Calculated properties

compound, case, functional, remark, quadrupole coupling C_Q of ¹⁷O [MHz]
amorphous InGaZnO4, "O atom (bonded to 2 In and 2 Zn; 3.66 Å from the defect) at interstitial H (charge +1; as a hydroxyl; nearest metals Zn at 2.4 Å, Zn at 2.5 Å, Zn at 2.6 Å, In at 2.7 Å and Zn at 2.9 Å)", LAK on r2SCAN geometries, "such values missed their lab check; a learned potential made the glass; includes a lasting rearrangement of the glass; the sign means little, as η is near 1", -3.07